Compound  Space group  Case  Theory  Result
Ba4PI5  P-1  Se substituting for I (site 3 of 3), 1 in 15  revPBE0  calculated gap between filled and empty levels 2.064 eV; net spin moment of the cell 1 μB
KH3Cu2S2O10  C2/m  Li substituting for Cu, 1 in 4  r2SCAN+D3(BJ)  substitution energy -2.50 eV
In2Ga3P4As  Cm  (010) surface, 4.0 Å film  PBEsol  surface energy 0.59 J/m²
cesium yttrium tin chloride (CsYSnCl$_{6}$)  P312  Se$_{Cl}$, Se doping level: 16.7%  PBEsol  calculated widest gap near the Fermi level 2.569 eV; calculated gap between filled and empty levels 0.000 eV
ordered Co$_{3}$Al$_{3.5}$Ga$_{0.5}$  Pm  -  r2SCAN  mean distance from Ga to its 11 nearest neighbours 2.635 Å; mean distance from Al to its 11 nearest neighbours 2.599 Å
magnesium zirconium titanium oxide (Mg$_{2}$ZrTiO$_{6}$)  P2$_{1}$/c  -  HSE06  electron effective mass 1.11 electron masses
G-phase MnAl$_{12}$  -  -  HISS  density of states within about 0.4 eV of the Fermi level 0.216 states/eV per atom
α-nickel(II) molybdate  C2/m  W$_{Mo}$ (site 1 of 2), W doping level: 25%  r2SCAN+rVV10  net spin moment of the cell 8 μB; largest spin moment on one atom 1.662 μB